First-principles data

Crystal & Space group & System & Theory & Remark & Result & observed \\
\hline
rock-salt InN & - & - & PBEsol & - & enthalpy of formation 0.17 eV/atom & InN (P63mc): formation enthalpy = -4.8 kcal/mol (298 K) \\
NiAs-type BaO & P6$_3$/mmc & - & rigid-ion Morse (force field) & - & incompressibility 56 GPa & BaO (Fm-3m): bulk modulus = 74.06 GPa (298 K, isothermal) \\
LiPdCu$_6$ & P4/nmm & superlattice with 2/2 periodicity & r2SCAN+SOC & - & enthalpy of formation -0.05 eV/atom & - \\
ScRh$_2$NiC & P4/mmm & - & r2SCAN & - & mean density of states in a window of roughly ±0.4 eV centred on E$_F$ 0.587 states/eV per atom & - \\
Cu2SnSTe2 & Imm2 & - & PBEsol & - & enthalpy of formation -0.17 eV/atom & - \\
CsZnP & P6$_3$/mmc & - & PBEsol & - & elastic stiffness coefficient c$_{33}$ 64.25 GPa; elastic stiffness coefficient c$_{44}$ 16.66 GPa; max. Γ phonon freq. (computed cell) 314.6 cm^-1; Poisson's ratio (Voigt–Reuss–Hill average) 0.223; longitudinal wave velocity of the polycrystalline aggregate 3.979 km/s; transverse elastic wave velocity in the polycrystal 2.375 km/s & - \\
Hf$_2$Sc$_2$IrNi$_2$Zn & R3m & superlattice with 4/4 periodicity & MACE-MPA-0 (machine-learned potential) & - & V/N 17.1 A^3/atom & - \\
TaTi & P-3m1 & 2 + 2 superlattice & HSE06 & - & calculated band gap E$_g$ 0.00 eV & - \\
TiPtCuAu & I$\bar{4}$m2 & - & OFR2 & - & mean density of states in a window of roughly ±0.4 eV centred on E$_F$ 0.664 states/eV per atom; near-E$_F$ spin polarization 18.91 %; maximum local spin moment 0.334 μ_B & - \\
D019 Ti$_3$Sn & P6$_3$/mmc & - & MACE-MPA-0 (machine-learned potential) & - & V/N 17.9 A^3/atom & - \\
LiAuSe & Cmcm & - & M05 & - & calculated band gap E$_g$ 2.61 eV & - \\
TaNbMn$_2$Ni$_4$ & P4/mmm & superlattice with 1/1 periodicity & r2SCAN & - & V/N 12.7 A^3/atom & - \\
TiMoS$_2$Se$_2$ & P3m1 & - & mBEEF & - & mean density of states in a window of roughly ±0.4 eV centred on E$_F$ 0.268 states/eV per atom & - \\
LiSePS & Pm & - & LDA & - & enthalpy of formation -0.67 eV/atom & - \\
La$_2$FeIrPd$_2$Sb$_4$ & P2$_1$/m & superlattice with 2/2 periodicity & PBEsol & - & enthalpy of formation -0.76 eV/atom & - \\
TaCo$_4$Cu & F$\bar{4}$3m & - & r2SCAN & doubtful: two programs disagree under PBEsol & absorption index k at 589 nm 3.549; absorption index k at 193 nm 2.303 & - \\
Cu$_2$C$_2$N$_2$SeS & P3m1 & superlattice with 1/1 periodicity & B1WC & - & calculated band gap E$_g$ 2.98 eV & - \\
KGaS$_2$ & C2 & - & PET-OMat-S (machine-learned potential) & - & enthalpy of formation -1.01 eV/atom & - \\
Hf$_3$Zr$_3$FeSe$_2$ & P31m & superlattice with 2/2 periodicity & PBEsol & - & calculated band gap E$_g$ 0.00 eV & - \\
Cd$_4$MgHgSe$_4$Te$_2$ & Pmn2$_1$ & superlattice with 2/2 periodicity & HSE06 & - & V/N 30.7 A^3/atom & - \\
Rh4Co2Al3Pt3 & Cmmm & 2 + 2 superlattice & SevenNet-l3i5 (machine-learned potential) & - & enthalpy of formation -0.47 eV/atom & - \\
Pd$_5$Pt$_5$Ru$_2$ & Pmmm & superlattice with 1/1 periodicity & GAM & - & mean density of states in a window of roughly ±0.4 eV centred on E$_F$ 1.661 states/eV per atom & - \\
Ta$_2$Cr$_3$Co & R$\bar{3}$m & - & PBEsol & doubtful & magnetization M 0.13 Bohr magnetons per atom & - \\
Sr$_2$La$_2$LiCuS$_2$Te$_4$ & Amm2 & superlattice with 1/1 periodicity & PET-OMat-S (machine-learned potential) & - & V/N 29.1 A^3/atom & - \\
MgLa$_2$C$_2$ & I4/mmm & - & PBEsol & - & mean density of states in a window of roughly ±0.4 eV centred on E$_F$ 0.800 states/eV per atom & - \\
MgHfZrIn & Pmma & superlattice with 1/1 periodicity & MVS & - & mean density of states in a window of roughly ±0.4 eV centred on E$_F$ 0.777 states/eV per atom & - \\
W8CoNi & P4/n & 2 + 2 superlattice & PET-OMat-S (machine-learned potential) & - & V/N 15.3 A^3/atom & - \\
FePtNi & P-6m2 & - & PBEsol+DMFT & - & max. long-lived d moment (PM state) 2.600 μ_B; maximum instantaneous local moment of a d shell 2.812 μ_B & - \\
LaYAs$_2$Te$_2$ & Pmc2$_1$ & superlattice with 1/1 periodicity & MS-PBEl & - & V/N 27.1 A^3/atom & - \\
MnCoRu$_4$Sb$_2$ & P4/mmm & superlattice with 2/2 periodicity & v2-sregTM & not the ground state & calculated band gap E$_g$ 0.00 eV & - \\
Sr$_2$AgPdAu$_8$ & P$\bar{6}$m2 & superlattice with 2/2 periodicity & MS-B86bl & - & mean density of states in a window of roughly ±0.4 eV centred on E$_F$ 0.339 states/eV per atom & - \\
Ca6SeTeS4 & C2 & - & HSE06 & - & cell parameter a 7.190 Å; lattice constant b 12.45 Å; c-axis length 7.168 Å; volumetric mass density 3.157 g cm⁻³; mean distance to the closest neighbouring atom 2.849 Å; β angle of the conventional unit cell 109.4 ° & - \\